Simulation summary

Task: estimate the DD-PBE0 result for V_O in a-In-Si-Zn-O (In:Si:Zn = 3:1:2) (23 sampled sites that can trap electrons, Fermi level at the conduction band minimum) (remark: a learned potential made the glass; not checked against measurements).
Answer: proportion of sites with a stable charge of 0 74 % and proportion of sites with a stable charge of +2 26 %